crystal & space group & case & functional & formation energy [eV per atom] \\
\hline
LiZrAlSi$_{2}$ & P3m1, No. 156 & - & DFT (r2SCAN) & -0.32 \\
MgRh$_{2}$Sn & Fm$\bar{3}$m, No. 225 & - & DFT (r2SCAN) & -0.67 \\
CsRbAu$_{2}$Cd & Imm2, No. 44 & - & DFT (PBE) & -0.23 \\
LiPt$_{2}$Zn & R3m, No. 160 & - & DFT (r2SCAN) & -0.50 \\
CaAgI & P$\bar{3}$m1, No. 164 & - & r²SCAN+rVV10 & -0.95 \\
Cs$_{2}$AgI$_{5}$ & Pm, No. 6 & - & r²SCAN+rVV10 & -0.96 \\
Hg$_{2}$Zn$_{2}$(SO$_{4}$)$_{3}$ & C2/c, No. 15 & - & r²SCAN+rVV10 & -1.37 \\
Ca$_{2}$BeSi$_{3}$N$_{6}$ & P1, No. 1 & - & DFT (r2SCAN) & -1.42 \\
Zr$_{2}$CSe$_{2}$ & P$\bar{3}$m1, No. 164 & - & r²SCAN+rVV10 & -1.23 \\
ordered BiIn$_{0.5}$Al$_{0.5}$Se$_{3}$ & R3m, No. 160 & - & optB86b-vdW & -0.49 \\
RhAgRb2I6 & P-3m1 & nonmagnetic calculation & r²SCAN+rVV10 & -0.84 \\
IrF$_{4}$ & Fdd2, No. 43 & - & optB86b-vdW & -1.45 \\